First-principles data

Crystal; Space group; Case; Method; Remark; Result; measured
Ca4NAsTe; Cmcm; -; r2SCAN meta-GGA; -; calculated bandgap energy 1.08 eV; -
MnGa2; P6/mmm; -; HSE06 hybrid DFT; -; formation energy per atom -0.02 eV/atom; -
hexagonal MoN2; P6_3/mmc, #194; uniaxial ε_[11-20] = +2.4%, ε_⊥ = 0; r2SCAN meta-GGA; -; calculated bandgap energy 1.14 eV; -
monoclinic Cd2Sn2AsP3; C2, #5; -; GGA-PBEsol; -; formation energy per atom -0.09 eV/atom; -
tetragonal CdHg2Zn2Se5; I-4m2, #119; -2% isotropic strain within the (001) plane; vdW-DF-cx; -; volume 25.9 Å³ per atom; -
rhombohedral LiLaS2; R3m, #160; -; rSCAN; doubtful; electron effective mass m* 1.12 m₀; -
TiTaWRu; P4mm; -; HSE06 hybrid DFT; -; "average DOS within approximately ±0.2 eV of the Fermi level 0.405 states/eV per atom; mean Fermi velocity ⟨v_F⟩ 5.989 10⁵ m/s"; -
YRh2B2C; I4/mmm; -; r2SCAN meta-GGA; -; "average DOS within approximately ±0.2 eV of the Fermi level 0.321 states/eV per atom; unscreened plasma energy averaged over polarisation directions 4.660 eV; in-plane Drude plasma frequency 4.801 eV; Drude ħω_p (c-axis component) 4.363 eV; direction-averaged ρλ 13.59 10⁻¹⁶ Ω m²; resistivity–mean free path product in the basal plane 12.91 10⁻¹⁶ Ω m²"; -
tetragonal WPt5Al4; P4/mmm, #123; -; SevenNet-l3i5 (machine-learned potential); -; "single-crystal elastic constant C44 24.77 GPa; ν_VRH 0.418; polycrystalline longitudinal sound velocity 3.957 km/s; shear sound speed (polycrystalline) 1.486 km/s; Debye characteristic temperature from elastic data 204.6 K"; -
triclinic Cu3As2O8; P-1, #2; -; r2SCAN+rVV10; "not the ground state; doubtful: it includes the strain energy of another functional's geometry"; formation energy per atom -1.12 eV/atom; Cu3As2O8 (P21/c): formation enthalpy = -1522.6 kJ/mol (298 K)
monoclinic SbGa3NAs3; Pm, #6; -; HSE06 hybrid DFT; -; calculated bandgap energy 0.00 eV; -
tetragonal RbCuCl2; P4/nmm, #129; -; PET-OMat-S (machine-learned potential); -; volume 26.3 Å³ per atom; -
orthorhombic Mg3WN3; Cmcm, #63; -; PET-MAD-S 1.6 (machine-learned potential); -; bulk modulus K 117 GPa; -
hexagonal MnSi2; P6_422, #181; -; HISS; -; "average DOS within approximately ±0.2 eV of the Fermi level 0.268 states/eV per atom; spin polarisation near the Fermi level 7.41 %; highest spin magnetic moment among all atomic sites 3.668 μB"; -
rhombohedral Ti3Te4; R-3m, #166; -; rVV10; -; lowest ω_opt(Γ) (< 0 if imaginary) 35.83 cm-1; -
monoclinic SrWO4; P2/c, #13; -; GGA-PBEsol; -; volume 13.8 Å³ per atom; -